Computed values

Mn2O8Si3 [P222_1, no. 17]; r2SCAN meta-GGA; crystallographic density D_x 2.98 g/cm³; energy above the convex hull of competing phases 38 meV per atom; cohesive energy 5.98 eV atom⁻¹
Au2SbI [P21/m]; r2SCAN+rVV10; crystallographic density D_x 9.37 g/cm³; energy above the convex hull of competing phases 67 meV per atom; cohesive energy 3.04 eV atom⁻¹; N(E_F) 0.22 per eV per atom
VGa3Sn [R-3m]; r2SCAN meta-GGA; crystallographic density D_x 6.28 g/cm³; energy above the convex hull of competing phases 74 meV per atom; cohesive energy 3.43 eV atom⁻¹; N(E_F) 0.15 per eV per atom
BaCr2O6Ru [Pnma, no. 62]; r2SCAN+U; crystallographic density D_x 5.19 g/cm³; energy above the convex hull of competing phases 36 meV per atom
CCoMg [Cmmm, no. 65]; r2SCAN meta-GGA; crystallographic density D_x 4.33 g/cm³; energy above the convex hull of competing phases 323 meV per atom; cohesive energy 4.36 eV atom⁻¹; N(E_F) 0.30 per eV per atom
Al3O4 [C2/c, no. 15]; r2SCAN meta-GGA; crystallographic density D_x 3.64 g/cm³; N(E_F) 0.02 per eV per atom
GaHf2SiTaZr [C2, no. 5]; r2SCAN meta-GGA; crystallographic density D_x 10.90 g/cm³; cohesive energy 6.25 eV atom⁻¹; N(E_F) 0.377 per eV per atom
C9Ga9Mn12Nb4Zr2 [C2/m, no. 12]; r2SCAN meta-GGA; crystallographic density D_x 7.31 g/cm³; energy above the convex hull of competing phases 63 meV per atom; cohesive energy 5.05 eV atom⁻¹; N(E_F) 0.38 per eV per atom